First-principles data

| crystal | case | method | remark | avg. NN bond length at the N atom [angstrom] | distance of N from the ideal lattice position [angstrom] | average first-nearest-neighbor (1NN) distance at the host site prior to substitution [angstrom] |
|---|---|---|---|---|---|---|
| InP (F-43m) with N on 3.12% of the P sites (6.1×10²⁰ cm⁻³) | periodic array of neutral dopants, at the undoped r2SCAN+rVV10 lattice, site symmetry -43m | r2SCAN | not checked against measurements | 2.252 | 0.00 | 2.549 |